Within TASK, V$_2$Cu$_3$Ni$_3$ (space group Pmmm, No. 47) (under uniaxial strain of +2.4% in the [010] direction) is found to have a magnetic moment per atom of 0.66 μB per atom.

Within HSE12, UPdSb$_2$ (space group P4/nmm, No. 129) is found to have a magnetic moment per atom of 0.00 μB per atom.